{"formula": "zinc-blende GaP", "sg": "F-43m", "case": "Ir on Ga's site, charge +2, atom: P with 1 Ir at 2.27 Å and 3 Ga at 2.43 Å, 2.3 Å from the defect", "xc": "r2SCAN meta-GGA", "ground-state Bader charge of P [e]": -0.43, "Δq_Bader(P) relative to the pristine bulk [e]": 0.37}
{"formula": "zinc blende ZnO with Se on 8.33% of the anion sites", "case": "stress-free, Zn48O44Se4 cell", "xc": "r²SCAN+rVV10", "cell volume normalised by the number of cation sites [Å3]": 24.68}
{"formula": "hydroxylated (-111) face of monoclinic-phase ZrO₂ with bridge-bonded OH at an areal density of 4.5 nm⁻²", "case": "band of the O-H stretch of hydrogen-bonded OH bonded to two Zr (one mode per cell) at the reacting site before the step O-HfCl3* + H2O → O-HfCl2(OH)* + HCl (earlier: HfCl4 binds at O-H and loses Cl as HCl), cell covering 1.3 square nanometres", "xc": "rev-vdW-DF2", "remark": "such values missed their lab check in r2SCAN+rVV10", "ν̃_harm [cm⁻¹]": 3488}
{"formula": "bilayer of a-HfO₂ on top of a-In₃GaZn₂O₈", "case": "Hf atom (bonded to 6 O at 2.04 to 2.20 Å; 2.4 Å from the defect's centre; 1.3 Å into the amorphous HfO2 from the interface) at an O vacancy (charge 0; 0.7 Å into the amorphous In3GaZn2O8 from the interface) in a stack", "xc": "r²SCAN ΔSCF on HSE06 geometries", "remark": "atoms' shifts narrowly missed their lab check; one small model of the interface; the frozen core made Hf's shifts 21% too large in test molecules", "ΔE_B(Hf 4f) referenced to the average line position inside the a-HfO₂ layer without the defect [eV]": -0.16}
{"formula": "amorphous ternary oxide containing indium and zinc in a mole ratio of 1 to 2", "case": "In atom (bonded to 6 O at 2.09 to 2.53 Å), defect-free quenched configuration #7", "xc": "r²SCAN with semicore states", "remark": "such values missed their lab check, which had only other elements; a learned potential made the glass", "¹¹⁵In NQCC (C_Q) [MHz]": 394}
{"formula": "gas-phase dissociative ionization e⁻ + Hf(NMe2)(OMe) → Hf(OMe) + NMe2⁺ (rearranged) + 2 e⁻", "xc": "ωB97M-V//ωB97X-D3(BJ)", "remark": "not checked against measurements", "thermochemical onset at 0 K [eV]": 9.57}
{"formula": "TS1 for In–P cleavage by HF in the InP cluster model In(OH)₂(H₂O)-PH₂ in aqueous solution", "case": "6 further explicit waters, etchant at 1 mol/L, a path on which the metal first binds the new group; at this point: H transfer", "xc": "B3LYP-D4/C-PCM", "r(In–P_leaving) [Å]": 2.531, "imaginary frequency (absolute value) [cm⁻¹]": 735}
{"formula": "β-silicon nitride", "case": "hafnium–vacancy defect pair (Hf_{Si}–V_{N}), charge -2, spin 1/2, on the N site with 3 Si at a mean 1.74 Å, about Cs symmetry, nucleus: Si with 4 N at 1.68 to 1.75 Å, 3.03 Å from the atom with the most spin, mean of 2 alike", "xc": "HSE06 hybrid DFT", "remark": "the isotropic part lacks core polarization", "²⁹Si principal hyperfine coupling constant (smallest in magnitude) [MHz]": -8.63, "middle principal silicon-29 HFC value by magnitude [MHz]": -9.22, "²⁹Si principal hyperfine coupling constant of largest magnitude [MHz]": -10.7}
{"formula": "bilayer of BiTeI (Te-Bi-I from the bottom) in AbC BcA stacking", "case": "stacking sequence read from the bottom up, capital letters denote anions", "xc": "rev-vdW-DF2", "remark": "not checked against measurements; sensitive to the choice of valence shells", "E − E(AbC AbC) [meV per unit cell]": 11.12, "interlayer distance between facing atomic planes [Å]": 3.262}
{"formula": "Cd-doped 3C-SiC (F-43m) with 3.12% of the C sites substituted (1.5×10²¹ cm⁻³)", "case": "neutral dopants arranged periodically, fixed undoped r2SCAN cell, without spin-orbit interaction", "xc": "HSE06 on r²SCAN geometries", "remark": "not checked against measurements; a negative gap means that bands overlap", "computed E_LUMO − E_HOMO of the doped cell over the sampled k-points [eV]": -0.319}
{"formula": "rhodium", "sg": "Fm-3m, No. 225", "case": "phosphorus on a rhodium site at a coherent twin boundary (CTB) on (111)", "xc": "PBEsol on r²SCAN geometries", "remark": "not checked against measurements", "segregation energy on the site near the fault that is lowest in r2SCAN but not in this method, negative if bound [eV]": -0.060}
{"formula": "Co", "sg": "Fm-3m", "case": "step along [011] on the (100) surface, unreconstructed, one layer high, from the vicinal (7 -1 1) surface with terraces 8.6 Å wide", "xc": "DFT (PBEsol)", "remark": "the same calculation in r2SCAN+rVV10 missed its lab check", "energy to form one repeat length of step edge [meV]": 211, "step energy per unit length [meV/Å]": 86.1}
{"formula": "m-hafnium oxide", "case": "barium–niobium defect pair (Ba_{Hf}–Nb_{Hf}), charge -2, spin 1/2, about C1 symmetry, nucleus: Nb with 7 O at 1.92 to 2.38 Å, part of the defect and with the most spin", "xc": "PBEsol on HSE06 geometries", "Voronoi atomic spin population ρ [electrons]": 0.659}
{"formula": "HfZrO4", "sg": "Pc", "case": "C on O's site next to Si on Hf's site, polar orthorhombic phase, Hf and Zr in alternate (001) planes, charge -1, spin 1/2, on the O site with 2 Hf and 2 Zr at a mean 2.19 Å, about C1 symmetry, nucleus: Hf with 6 O at 2.04 to 2.36 Å and 1 C at 2.35 Å, 2.35 Å from the atom with the most spin", "xc": "PBEsol on HSE06 geometries", "remark": "this charge is never the stable one; the isotropic part lacks core polarization", "A_iso(¹⁷⁷Hf) [MHz]": 55.0, "axial part (A∥ − A_iso)/2 of the ¹⁷⁷Hf hyperfine tensor [MHz]": 9.07}
{"formula": "hydroxylated (101) surface of α-cristobalite SiO₂ with 4.9 single silanol groups nm⁻²", "case": "etch step (*O)3Si(OH) + HF(g) + NH3(g) → (*O)3SiF + H2O(g) + NH3(g) (HF replacing OH, with NH3 as the proton's relay), simulation cell with a 1.63 nm² cross-section parallel to the surface", "xc": "r²SCAN+rVV10", "remark": "this method missed its lab check on barriers; a higher saddle may lie on the way; other bonds change too; the saddle covers only a later part of the step", "activation energy from the adsorbed state [eV]": 1.11, "E_a,overall (largest rise from any state to a later one, incl. desorption) [eV]": 1.52}
{"formula": "tantalum arsenide", "sg": "I4₁md, No. 109", "case": "freestanding (001) thin film (t = 0.59 nm), asymmetric slab of 4 atomic layers, ordered N adlayer (8.4 atoms/nm²) on the Ta-terminated top surface, 300 K, transport along the higher-conductivity in-plane <100> direction", "xc": "RPBE on rescaled r²SCAN geometries", "remark": "not checked against measurements", "ballistic-limit G/W (chemical potential shift Δμ = -0.2 eV) [G₀/nm]": 5.98, "ballistic-limit G/W (chemical potential shift Δμ = -0.1 eV) [G₀/nm]": 8.22, "ballistic-limit G/W (chemical potential shift Δμ = +0.1 eV) [G₀/nm]": 4.62, "ballistic-limit G/W (chemical potential shift Δμ = +0.2 eV) [G₀/nm]": 3.92}
{"formula": "EtSH adsorbed on Si(111), with one OH on each top Si atom", "case": "0.87 intact molecules per nm²", "xc": "r²SCAN+rVV10", "remark": "an idealized termination", "Q_Bader(adsorbate), net [e]": 0.05, "adsorption-induced vacuum level shift [eV]": 0.05}
{"formula": "wurtzite aluminum nitride", "sg": "P6₃mc, No. 186", "case": "tungsten substituting for aluminum (W_{Al}), charge 0, spin 3/2, about Cs symmetry, nucleus: Al with 4 N at 1.88 to 1.89 Å, 3.23 Å from the atom with the most spin", "xc": "r²SCAN on HSE06 geometries", "remark": "the ground state is unsure; the isotropic part lacks core polarization", "a_iso(²⁷Al) [MHz]": 15.4, "²⁷Al anisotropic hyperfine constant b (A∥ = a + 2b) [MHz]": 1.12}
{"formula": "the reaction SiH2I2* → SiHI2* + H* on Ni-terminated δ-Ni2Si(100) (axes b < a < c) precovered with 2.9 PF3 per nm²", "case": "1.05 nm² cell", "xc": "rev-vdW-DF2", "remark": "not checked against measurements; the layer rearranges into a higher form than its reference, and a lower one may exist; a pose with a barely broken bond is lower; an adsorbate has partly split; an adsorbed state may be short-lived; it may split as it lands", "Δ_rE for separately adsorbed species [eV]": -0.26}
{"formula": "zinc telluride", "sg": "F-43m, No. 216", "case": "aluminum substituting for zinc (Al_{Zn}), in the q = +1 charge state", "xc": "PBEsol (partly with r²SCAN force constants) + T-matrix", "remark": "not checked against measurements; the defect's scattering is probably a little low; a charged defect's resonance can depend on the cell's size", "ν_res, lowest resonant scattering frequency of phonons, sharp or broad, from phase shifts [THz]": 2.3}
{"formula": "In substituting for one Ti atom 2.2 Å below the (100) surface of TiN", "xc": "rev-vdW-DF2", "height h of In above the top atoms of the bare surface [Å]": -2.12, "distance of In from the ideal lattice position [Å]": 0.08, "distance from the indium atom to its nearest nitrogen neighbor [Å]": 2.17, "distance from the indium atom to its nearest titanium neighbor [Å]": 2.94, "atoms-in-molecules (AIM) charge of indium [e]": 1.53, "greatest distance moved by a host atom [Å]": 0.16}
{"formula": "surface reaction CH₃CH(CH₃)OH_ads → CH₃CH(CH₃)O_ads + H_ads on C54-type TiSi₂(131) terminated by both Si and Ti atoms (axis convention a < b < c)", "xc": "r²SCAN+rVV10//rev-vdW-DF2", "remark": "not checked against measurements", "Δ_rE for separately adsorbed species [eV]": -0.65}
{"formula": "am-InGaZnO₄", "case": "In atom (with a share of the trapped electrons; neighbours O at 2.13, 2.20, 2.24, 2.25 and 2.36 Å; nearest metal Ga at 2.97 Å; 2.1 Å from the defect) at an O vacancy with one H 2.4 Å away (charge -1; as H on metal; the missing O was bonded to 3 In and 1 Ga; the metals nearest to the vacant site are Ga at 1.4 Å, In at 1.9 Å, In at 2.1 Å, In at 2.5 Å and Ga at 3.4 Å)", "xc": "r²SCAN ΔSCF", "remark": "not checked against measurements; a learned potential made the glass; it may ionize in a larger cell; metals trap two of the electrons, and in HSE06 such forms are almost never as stable as charge +1; without the cell's charged background, about 0.2 eV higher per unit of positive charge", "XPS chemical shift ΔE_b of the In 3d level relative to its mean in the defect-free film [eV]": -0.49}
{"formula": "the reaction Mo(PhMe)2(g) + 6 H2(g) → Mo(s) + 7 C2H4(g)", "xc": "r²SCAN+rVV10//rev-vdW-DF2", "remark": "this method missed its lab check, putting depositions too far uphill", "ΔE_elec of reaction [eV]": 1.23, "reaction free energy ΔG(T = 200 °C, p_i = 1 bar for each gas) [eV]": 0.70, "reaction free energy ΔG(T = 300 °C, p_i = 1 bar for each gas) [eV]": 0.44, "reaction free energy ΔG(T = 400 °C, p_i = 1 bar for each gas) [eV]": 0.21}